Within AM05, KH2N in #11 is found to have a static k value of 14.5.
LiSc2BiO6 in #146 (at 8 GPa) was studied in r²SCAN, where its static k value equals 14.1.
Within PBEsol, silver zinc phosphate in #82 (-0.8% biaxial strain in the (001) plane) is found to have a static k value of 7.1.
LaSi2TaO8 in I-4m2 was studied in PBEsol, where its static k value equals 15.2.
Within PBEsol, ferroelectric lithium tantalate (-0.8% biaxial strain in the (10-10) plane) is found to have a static k value of 40.1. In the lab, unstrained LiTaO3 (trigonal, R3c) shows a static permittivity of 43 (single crystal).
Ca6STeSe4 in C2/m was studied in PBEsol, where its static k value equals 12.5.
Within r²SCAN+D3(BJ)-ATM, KNaLiAlH6 in #216 is found to have a static k value of 11.0.
Al5As2P3 in R3m (-0.75% biaxial strain in the (0001) plane) was studied in r²SCAN, where its static k value equals 9.7.
BiGaSO6 in #149 was studied in PBEsol (remark: doubtful: two programs disagree under PBEsol), where its static k value equals 34.7.
Within r²SCAN+D3(BJ), AcAgOSe in #129 (+0.5% biaxial strain in the (110) plane) is found to have a static k value of 18.5.
Within r²SCAN, LiSnBr3 in P21/m (+2.25% shear strain between [100] and [010]) is found to have a static k value of 20.2.
Within PBEsol, CaMg2Al2Se6 in #1 is found to have a static k value of 8.8.
ZnHfO3 in #161 (+1.5% uniaxial strain along [1-100]) was studied in r²SCAN (remark: doubtful: two programs disagree under PBEsol), where its static k value equals 29.4.
Cs5CuO2Te in #123 (at 0.5 GPa) was studied in r²SCAN (remark: doubtful), where its static k value equals 9.7.
Rb3WO3F3 in #146 (+1.5% shear strain between [1-100] and [11-20]) was studied in PBEsol, where its static k value equals 7.8.
w-boron nitride in #186 (+3.38% shear strain between [1-100] and [11-20]) was studied in r²SCAN, where its static k value equals 6.9. Measurements on unstrained BN (phase not stated) find a static permittivity of 4 (ceramic, hot-pressed, approximate).
InTaO4 in Cmmm was studied in PBEsol, where its static k value equals 70.3.
SrPtSeO6 in P312 was studied in r²SCAN, where its static k value equals 9.2.
YNaO2 in #12 was studied in r²SCAN+D3(BJ)-ATM, where its static k value equals 13.1.
Within PBEsol, BeAg2TiSe4 in #82 is found to have a static k value of 13.7.
GaNbF6 in #225 was studied in PBEsol, where its static k value equals 10.7.
Within r²SCAN, BeZn3Te4 in P-4m2 (+2.4% biaxial strain in the (100) plane, other dimensions held) is found to have a static k value of 10.6.
monoclinic digallium triselenide (+1.6% biaxial strain in the (001) plane) was studied in PBEsol (remark: doubtful), where its static k value equals 12.1.
Within r²SCAN+D4, fluorite calcium fluoride (-2% uniaxial strain along [110]) is found to have a static k value of 7.0. When unstrained CaF2 (Fm-3m) is measured, the static permittivity is 6.7.